DFT results

Crystal & Symmetry & Case & Theory & Remark & Result \\
\hline
one arsenic atom incorporated on the iridium sublattice of IrSi at 0.6 Å below the silicon-terminated (011) face & - & off-site relaxation of As, indices for a cell with b < a < c & rev-vdW-DF2 & - & signed vertical distance of As above the clean slab's top atoms 0.84 Å; displacement Δr of As from its nominal lattice site 1.57 Å; distance between As and the closest Ir atom 2.42 Å; distance between As and the closest Si atom 2.50 Å; net Bader charge of As -0.01 e; largest atomic displacement in the host lattice 0.38 Å \\
polar orthorhombic (Pca21) HfO2 with Eu on 12.5% of the cation sites and compensating vacancies on 3.12% of the O sites & - & stress-free, one quasi-random Hf28Eu4O62 cell, single domain, axis 1 the long one and 3 along the polarization as counted from fluorite & r2SCAN & not checked against measurements & elastic modulus C44 79 GPa; elastic modulus C55 60 GPa; elastic modulus C66 102 GPa \\
diamond-cubic Ge & #227 & Ge vacancy neighboring a Ge vacancy, at the measured lattice, charge -2, spin 1, about C2h symmetry, nucleus: Ge with 4 Ge at 2.45 to 2.51 Å, 4.0 Å from the atom with the most spin, mean of 4 alike & HSE06 & the ground state is unsure; probably depends on the cell's size; the isotropic part lacks core polarization & ⁷³Ge A-tensor principal component with the smallest absolute value -5.20 MHz; intermediate-magnitude principal value of the ⁷³Ge hyperfine tensor -5.35 MHz; ⁷³Ge principal hyperfine coupling constant (largest in magnitude) -7.32 MHz \\
amorphous SiO$_2$ with a surface OH density of 4.1 nm⁻² & - & O atom (in CH3O3S; bonded to S; one of 2 alike) of the adsorbed product of the step OH* + MeSO3H → O3SMe* + H2O, coverage 0.69 × 10¹⁴ cm⁻² & PBEsol ΔSCF on r2SCAN+rVV10 geometries & its lab check passed, but had no case like this; one small patch, and a learned potential made the glass; the surface is metastable, as it has a lower form; the product may have lower forms & BE(O 1s) relative to E$_{vac}$ of the surface prior to adsorption (single-line experimental calibration) 538.21 eV; ΔE$_B$(O 1s) relative to the substrate line 0.05 eV \\
gas-phase fragmentation of the HfH$_3$(SH)⁻ anion to H⁻ and neutral HfH$_2$(SH) & - & - & ωB97M-V//ωB97X-D3(BJ) & not checked against measurements & ΔE$_{diss}$(0 K) 3.37 eV \\
F adsorbed on fluorite-type PtAl$_2$(110) (one atom per surface cell) & - & 148 Å² surface supercell & r2SCAN & - & mean length of the Al–F bonds joining the added atoms to the substrate 1.85 Å \\
N on O's site in a stack of amorphous HfO$_2$ between TaN(001) electrodes with 4.8 more O per nm² & - & at interface 1, 2.1 Å away from the last atomic plane of the electrode, bonded to 2×Hf and 1×Ta, 8.0×10¹³ cm⁻² & r2SCAN & one site in one model; includes a wider rearrangement of the stack; not checked against measurements & defect formation energy at the electrode Fermi level, referenced to N$_2$ and O$_2$ molecules 3.00 eV \\
diamond cubic Si & Fd-3m & Ga on Si's site next to a vacancy of Si, charge -1, spin 1, about C3v symmetry, nucleus: Si with 4 Si at 2.36 to 2.37 Å, 3.97 Å from the atom with the most spin, mean of 6 alike & HSE06 & the isotropic part lacks core polarization & isotropic ²⁹Si hyperfine parameter A$_{iso}$ -11.9 MHz; A$_{dip}$(²⁹Si) (A∥ = A$_{iso}$ + 2A_dip) -2.03 MHz \\
Ti(cyclo[CCHCHCHCH])(N(CH3)2)3 adsorbed on Al-terminated γ-TiAl(110) & - & - & rev-vdW-DF2 & - & maximum C-C bond length within the adsorbate 1.48 Å \\
reaction of ZnCl$_2$ with H$_2$O$_2$ to form Zn(OOH)Cl and HCl in the gas phase & - & - & collision-limit rate theory on PW6B95-D3(BJ)//ωB97X-D3(BJ) & the same calculation in ωB97M-V missed its lab check on rates; no saddle was found, and the real rate may be far lower & common logarithm of an upper bound on the second-order rate coefficient in cm³ molecule⁻¹ s⁻¹ at 100 °C in the infinite-pressure limit -21.5; common logarithm of an upper bound on the second-order rate coefficient in cm³ molecule⁻¹ s⁻¹ at 200 °C in the infinite-pressure limit -18.8; common logarithm of an upper bound on the second-order rate coefficient in cm³ molecule⁻¹ s⁻¹ at 300 °C in the infinite-pressure limit -17.0; common logarithm of an upper bound on the second-order rate coefficient in cm³ molecule⁻¹ s⁻¹ at 400 °C in the infinite-pressure limit -15.7 \\
Si–N bond cleavage in Si(NH$_2$)$_3$-N(SiH$_3$)$_2$ (a silicon nitride cluster model) by OH⁻ with N(CH$_3$)$_4$⁺ in aqueous solution & - & 3 additional explicit water molecules, 1 M preassociated etchant, associative pathway & PBE0-D3(BJ)/SMD//B3LYP-D4 & this method missed its lab check & relative Gibbs energy of the pre-reactive complex (25 °C, separated reactants as zero) 16.9 kJ mol⁻¹; activation free energy from the separated reactants to the first transition state (Si–O bond formation) at 25 °C 53.9 kJ mol⁻¹; free energy of the adduct intermediate relative to the isolated reactants at 25 °C 31.4 kJ mol⁻¹; Gibbs energy of the Si–N cleavage/H-transfer transition state TS2 at 25 °C relative to the reactants at infinite separation 54.8 kJ mol⁻¹; relative Gibbs energy of the post-reaction complex (25 °C, separated reactants as zero) -25.4 kJ mol⁻¹ \\
gas-phase reaction Al(N(CH3)2)2(Me-amd) → Al(CH3NCH2)(N(CH3)2)(Me-amd) + H & - & Me-amd: N,N'-dimethylacetamidinate & a collision-limit estimate on r2SCAN-D4//PBE0-D3(BJ) with Lindemann falloff & not checked against measurements & upper-limit log10 k (k in s⁻¹) at 300 °C with 100 Pa of N$_2$ as bath gas -14.5 \\
O$_2$ molecule at an interstitial site in amorphous InGaZnO with an In:Ga:Zn ratio of 4:1:1 & - & next to a cavity, relaxed structure at charge 0: triplet O$_2$ bound to In through one O at 2.49 Å, second O not metal-bound & DD-PBE0 & a learned potential made the glass; not checked against measurements, and a related check on crystals missed; one site in one model; includes a lasting rearrangement of the glass & correlation energy U including structural relaxation 0.04 eV \\
bare RuAl(110) & - & surface Ru atom (bonded to 6 Al and 4 Ru, and to N of the adsorbate; 0.2 Å above the adsorbate-free surface's top heavy atom; one of 2 alike) beside intact adsorbed SiMe2(NMe2)2, coverage 1.00 per nm² & r2SCAN ΔSCF on r2SCAN+rVV10 geometries & its lab check passed, but had no case like this & ΔE$_B$(Ru 3d5/2) relative to the substrate line 0.16 eV; Ru 3d5/2 XPS shift due to initial-state effects, measured from the substrate's own peak 0.28 eV; final-state term of ΔE$_B$(Ru 3d5/2) relative to the substrate peak -0.12 eV \\
interstitial H near the interface of SiO$_2$ on the polar faces of GaN & - & SiO$_2$/GaN(000$\bar{1}$) (N face) interface 2, 4.8 Å into the GaN, 1 N bonded at q = +1, 3 Ga bonded at q = -1 & r2SCAN & one site in one model; a metastable level in HSE06; the same calculation in HSE06 missed its lab check & E(0/-1) − E$_V$, with E$_V$ of GaN 1.32 eV \\
Sc-doped α-PbO$_2$-type TiO$_2$ (2 Sc_Ti + 1 V_O per 16 f.u.) & - & minimum-energy configuration among those examined, symmetry P1, at zero applied stress & r2SCAN+rVV10 & not checked against measurements; the α-PbO2-type cell's phonons weren't tested & average Ti bond length 1.928 Å; effective number of nearest neighbors around Ti 5.3; average Sc bond length 2.103 Å; effective number of nearest neighbors around Sc 5.8 \\
interstitial H in amorphous In-Ga-Zn oxide (In:Ga:Zn = 1:2:1) & - & 171-atom sample no. 8, Fermi level at the conduction band minimum, against ½H2 & DD-PBE0 & a learned potential made the glass; not checked against measurements; includes a lasting rearrangement of the glass & energy of formation at the most favourable site as a hydroxyl group with two neighbouring trapped electrons (charge -1) -1.24 eV \\
Co(CO) adsorbed on CoSi(100) exposing both Co and Si atoms & - & - & rev-vdW-DF2 & - & d(Co_ads–Si_surf), shortest 2.19 Å; shortest adsorbate-surface Co-Co bond length 2.51 Å; d(C_ads–Co_surf), shortest 1.78 Å; Co–C bond length in the adsorbate 2.00 Å; C–O bond length in the adsorbate 1.18 Å \\
zinc-blende InAs & - & H substitutional on As, q = +2, off-site relaxation to a geometry resembling H_i + neighboring vacancy, w/o free-carrier scattering & PBEsol (partly with r2SCAN force constants) + T-matrix and Boltzmann transport & the same calculation in r2SCAN missed its lab check on dopants that give free carriers; the defect's scattering is probably a little low; the host's gap nearly or wholly closes in this functional & concentration of defects at which the phonon thermal conductivity at room temperature falls by 10% 1.9e+18 per cm³; concentration of defects at which the phonon thermal conductivity at room temperature falls by 50% 3.6e+19 per cm³ \\
alpha-GaN & - & As substitutional on N neighboring a N monovacancy, charge 0, spin 1/2, about Cs symmetry, nucleus: As with 4 Ga at 2.27 to 2.31 Å, part of the defect, 3.56 Å from the atom with the most spin & PBEsol on HSE06 geometries & the isotropic part lacks core polarization; in a test radical the isotropic part was over 25% off the all-electron value & ⁷⁵As isotropic hyperfine coupling constant a$_{iso}$ -12.4 MHz; axial component T of the As-75 hyperfine tensor (A∥ = a$_{iso}$ + 2T) -1.00 MHz \\
OH-terminated amorphous Al$_2$O$_3$ (7.2 OH nm⁻²) & - & reaction O-[C4H12NSi]* + Hf(NMe2)4 → O-Hf(NMe2)3* + [C4H12NSi]NMe2 (Hf(NMe2)4 = tetrakis(dimethylamido)hafnium) at a full inhibitor layer of bis(dimethylamino)dimethylsilane (bound by SiMe2(NMe2)2 + H* → SiC4H12N* + C2H7N; 1.8 per nm²), surface cell area 1.11 nm² & rev-vdW-DF2//r2SCAN+rVV10 & not checked against measurements; one patch of a glass that a learned potential made; the slab has a lower form & E(adsorbed products) − E(separated reactants) 1.01 eV; reaction energy between isolated reactants and isolated products -0.31 eV \\
gas-phase reaction Fe(hfac)2 + H2O → Fe(OH)(hfac) + Hhfac & - & hfac: hexafluoroacetylacetonato & r2SCAN-D4//PBE0-D3(BJ) & not checked against measurements & ΔH(298 K) of reaction 124.7 kJ mol⁻¹ \\
gaseous InCl(NEt2) & - & name: chloro(diethylamido)indium & ωB97X-D3(BJ) & - & Hirshfeld partial charge on indium 0.24 e; Hirshfeld partial charge on chlorine -0.40 e; stockholder (Hirshfeld) charge of the diethylamido ligand 0.16 e; Hirshfeld spin population on the In atom 0.01; Hirshfeld spin population on the Cl atom 0.02; diethylamido ligand spin population (Hirshfeld) 0.97 \\
the gas-phase dissociative ionization e⁻ + CF2BrI → CF2Br + I⁺ + 2 e⁻ & - & - & B2GP-PLYP-D3(BJ)//ωB97X-D3(BJ) & this method's mean absolute error is over its lab check's limit & thermodynamic energy threshold E$_{thr}$ at 0 K 12.26 eV \\